r2SCAN on HSE06 geometries predicts that a chromium atom occupying a silicon lattice site (CrSi) in alpha-quartz SiO2 (charge 0, spin 1, about C2 symmetry, nucleus: O with 2 Si at 1.61 Å, 4.04 Å from the atom with the most spin, mean of 2 alike) has a ¹⁷O NQCC of -5.06 MHz and a net unpaired spin inside the atomic Voronoi polyhedron of 0.001 electrons.